| Formula | Symmetry | Case | Theory | Result |
|---|---|---|---|---|
| ordered Hf0.5Zr0.5 | P-6m2 | +2% (0001) biaxial strain | GGA-PBEsol | average DOS within approximately ±0.2 eV of the Fermi level 0.886 states/eV per atom; ⟨v_F⟩ 3.141 10⁵ m/s; elastic strain energy 9.527 meV/atom; mean in-plane stress σ_∥ (positive = tensile) 3.423 GPa |
| WReS3Te | P3m1 | - | LDA | average DOS within approximately ±0.2 eV of the Fermi level 0.471 states/eV per atom; largest on-site spin moment 0.000 Bohr magnetons |